Within transition-state theory on r²SCAN+rVV10 (no better than guessing on published processes), the initial uptake of MoOCl4 after the inhibitor pyridine (100 Pa; a layer with a one-molecule gap in each cell wherever it stays) on bare TiN(100) versus amorphous Al2O3 with 7.2 OH per nm² (precursor at 10 Pa) (remark: this method missed its lab check on sticking probabilities; first steps on ideal surfaces, not a film's selectivity; one patch of a glass that a learned potential made; the limits are for a further step that takes 1 s or no time; the slab has a lower form; this approach missed its lab check on selectivity; uptake on TiN(100) may be too high) is found to have a log₁₀ of uptake rate on TiN(100) over Al2O3 (lower limit, 550 °C) of -2.4 and an upper limit of lg(R_TiN(100)/R_Al2O3) at T = 550 °C of 0.0.